Calculated properties

compound & space group & system & method & remark & result \\
\hline
KClF6 & R-3m & +1.6% biaxial strain in the (11-20) plane & r²SCAN & doubtful & orientationally averaged effective hole mass (harmonic average) 4.180 m_e \\
Ru$_{3}$Ge & P6$_{3}$/mmc, hexagonal & - & PET-OMat-S (machine-learned potential) & - & ΔE$_{f}$ 0.14 eV per atom \\
Sr$_{2}$Ir & I4/mcm, tetragonal & - & r2SCAN+D3(BJ)-ATM & - & computed band-gap energy 0.00 eV \\
HfTeSe4 & C2/m & - & MS2 & - & m$_{e}$* 0.14 m_e \\
W$_{2}$Hf$_{2}$C$_{3}$ & C2/m, monoclinic & - & PET-OMat-S (machine-learned potential) & - & ΔE$_{f}$ -0.58 eV per atom \\
MgHf4N5 & Immm & on the lattice of MgTi4N5 & r²SCAN & - & Debye temperature (elastic) 690.3 K \\
InGaSSe & Pmn2$_{1}$, orthorhombic & +2% biaxial strain parallel to (001) & r²SCAN & - & m$_{e}$* 0.42 m_e \\
TaPd$_{2}$Al & P6$_{3}$/mmc, hexagonal & - & PET-OMAD-S (machine-learned potential) & - & cell volume per atom 15.8 Å³ per atom \\
SrPb$_{2}$N$_{2}$ & P$\bar{3}$m1, trigonal & - & r²SCAN & - & Hill shear modulus 23.67 GPa; Hill-averaged Young's modulus 58.75 GPa; c$_{11}$ 130.6 GPa; c$_{12}$ 42.12 GPa; c$_{13}$ 13.05 GPa \\
Fe$_{5}$Sn & Cmmm, orthorhombic & - & PET-OMat-S (machine-learned potential) & - & ΔE$_{f}$ 0.08 eV per atom \\
CoPt$_{4}$Ge$_{3}$ & I4/mmm, tetragonal & cell parameters taken from CoPt$_{4}$Cu$_{3}$ & SOGGA & - & computed band-gap energy 0.00 eV \\
ZrAu$_{4}$ & I4/m, tetragonal & +1% biaxial strain parallel to (001) & MS-B86bl & - & electronic density of states near the Fermi level (within about 0.2 eV) 0.342 states/eV per atom \\
La2Hf2SiO9 & C2/m & - & GGA-PBEsol & - & m$_{e}$* 1.12 m_e \\
PbCdS$_{2}$ & P3m1, trigonal & under 1 GPa & GGA-PBEsol & doubtful & orientationally averaged effective hole mass (harmonic average) 0.713 m_e \\
rhombohedral LaAlO$_{3}$ & R$\bar{3}$c, rhombohedral & [1$\bar{1}$00], [11$\bar{2}$0] shear strain component = +1.2% & r²SCAN & doubtful & orientationally averaged effective hole mass (harmonic average) 1.536 m_e \\
MnFe$_{2}$Ge$_{3}$ & Cmmm, orthorhombic & - & LDA & - & electronic density of states near the Fermi level (within about 0.2 eV) 0.693 states/eV per atom; spin polarization near E$_{F}$ -49.63 %; highest spin magnetic moment among all atomic sites 1.560 Bohr magnetons \\
Cs2TeCl2Br4 & I4/mmm & - & HSE & - & crystal density 3.839 g/cc; ⟨d$_{NN}$⟩ 2.918 angstrom; a-axis lattice constant 7.817 angstrom; unit cell dimension c 11.10 angstrom; mean bond length between the Te site and its 6 nearest neighbours 2.649 angstrom \\
KVCl$_{6}$ & F$\bar{4}$3m, cubic & under uniaxial strain of +2% in the [111] direction & SevenNet-0 (machine-learned potential) & - & elastic strain energy 0.331 meV atom⁻¹; σ (uniaxial, tension positive) 0.173 GPa \\
MgSbTe2Cl & C2/m & - & PET-OMAD-S (machine-learned potential) & - & bulk modulus K 22 GPa \\
BiSbTe$_{3}$ & - & two-dimensional structure, uniaxial strain of +4% parallel to the shortest primitive vector, no Poisson relaxation & HSEsol & - & ionisation energy 5.57 eV \\
MgSc4Al5 & P4/mmm & +3% biaxial strain in the (001) plane & r2SCAN+D3(BJ) & - & electronic density of states near the Fermi level (within about 0.2 eV) 0.564 states/eV per atom; elastic strain energy 5.925 meV atom⁻¹; direction-averaged in-plane stress σ$_{ip}$ (positive for tension) 0.700 GPa \\
ordered Cd$_{0.8}$Zn$_{0.2}$Se & I$\bar{4}$, tetragonal & -3.6% biaxial strain in (001), no Poisson relaxation & HSE & - & computed band-gap energy 1.78 eV \\
RuW$_{3}$Ni$_{2}$Cu$_{2}$Al$_{8}$ & Fmmm, orthorhombic & - & HSE & - & Debye temperature (elastic) 406.0 K \\
Ca2PdCuP2 & P-6m2 & +2% biaxial strain in the (0001) plane & HSE & - & electronic density of states near the Fermi level (within about 0.2 eV) 0.151 states/eV per atom \\
Co$_{3}$Pt$_{2}$Ni$_{3}$ & R$\bar{3}$m, rhombohedral & - & GGA-PBEsol & - & ΔE$_{f}$ 0.10 eV per atom \\
GdCdAsO & P4/nmm, tetragonal & - & r2SCANh & - & highest spin magnetic moment among all atomic sites 6.783 Bohr magnetons \\
LaMnO$_{3}$ & P4/mbm, tetragonal & - & PBEsol+DMFT & - & maximum long-time d-shell magnetic moment in the paramagnetic phase 3.834 Bohr magnetons; maximum instantaneous local moment of a d shell 3.972 Bohr magnetons \\
TiReS$_{4}$ & P$\bar{3}$m1, trigonal & under 2 GPa & HSE & - & magnetic moment 0.14 Bohr magnetons per atom \\
Sr$_{3}$Ru$_{2}$FeO$_{9}$ & Cmcm, orthorhombic & - & PBE+U & - & cell volume per atom 12.7 Å³ per atom \\
Ba$_{2}$Ag$_{2}$ZnO$_{2}$Te$_{2}$ & I4/mmm, tetragonal & - & HSE & - & computed band-gap energy 0.85 eV \\
C$_{6}$Al$_{2}$Cl$_{10}$N$_{2}$S$_{4}$ & P$\bar{1}$, triclinic & under 3 GPa & HISS & - & m$_{e}$* 2.65 m_e \\
Ce2Au2O2TeS & Imma & - & MACE-MPA-0 (machine-learned potential) & without LO-TO splitting & highest-frequency Γ mode without LO–TO splitting 458 cm⁻¹ \\